Simulation summary

Cd$_{2}$Zn$_{3}$Se$_{5}$ (space group R3m), (11-20) face, 4.1 Å thick
functional: PET-MAD-S 1.6 (machine-learned potential)
surface formation energy: 0.31 J m⁻²

Mg4Pd3Au (space group R-3m), (11-20) surface, 11.2 Å film
functional: PET-OMAD-S (machine-learned potential)
surface formation energy: 1.06 J m⁻²

EuOF (space group R-3m), (0001) face, 6.4 Å thick
functional: WC
remark: doubtful: it includes the strain energy of another functional's geometry
surface formation energy: 1.02 J m⁻²

TaWSi$_{4}$ (space group P4/mmm), (110) face, 9.1 Å thick
functional: PET-OMat-S (machine-learned potential)
surface formation energy: 2.03 J m⁻²

Mg$_{2}$CdSe$_{2}$Te (space group Cmc2$_{1}$), (100) face, 13.0 Å thick
functional: HSE06 hybrid DFT
surface formation energy: 0.41 J m⁻²

Nb4V2Mo3 (space group P-3m1), (10-10) surface, 15.5 Å film
functional: PET-OMat-S (machine-learned potential)
surface formation energy: 2.49 J m⁻²

BaCuGa$_{2}$ (space group Cmcm), (001) face, 10.6 Å thick
functional: MACE-MPA-0 (machine-learned potential)
surface formation energy: 0.68 J m⁻²

W$_{4}$AlSe$_{8}$ (space group F-43m), (001) face, 15.2 Å thick
functional: HSE06 hybrid DFT
remark: doubtful: it includes the strain energy of another functional's geometry
surface formation energy: 0.26 J m⁻²

UAs (space group Fm-3m), (001) surface, 17.1 Å film
functional: rVV10
remark: doubtful: it includes the strain energy of another functional's geometry
surface formation energy: 1.03 J m⁻²

Rb$_{2}$PdO$_{2}$ (space group Immm), (010) face, 6.1 Å thick
functional: r²SCAN+D3(BJ)-ATM
surface formation energy: 0.69 J m⁻²

Y6AsSb5 (space group C2/m), (010) surface, 12.8 Å film
functional: r2SCAN meta-GGA
surface formation energy: 1.09 J m⁻²

Pt4ZnAl3 (space group I4/mmm), (100) surface, 10.0 Å film
functional: r2SCAN meta-GGA
surface formation energy: 1.52 J m⁻²

IrPt2 (space group P-3m1), (10-10) surface, 12.0 Å film
functional: PET-OMAD-S (machine-learned potential)
surface formation energy: 2.15 J m⁻²

K$_{2}$PdS$_{2}$ (space group Cmc2$_{1}$), (010) face, 22.9 Å thick
functional: HSE06 hybrid DFT
surface formation energy: 0.53 J m⁻²

CaZn$_{4}$Al$_{2}$ (space group I4/mmm), (101) face, 8.2 Å thick
functional: HSE06 hybrid DFT
remark: doubtful: it includes the strain energy of another functional's geometry
surface formation energy: 0.80 J m⁻²

BaPt$_{2}$GeBi (space group P2$_{1}$/m), (100) face, 14.3 Å thick
functional: r²SCAN+SOC
surface formation energy: 0.62 J m⁻²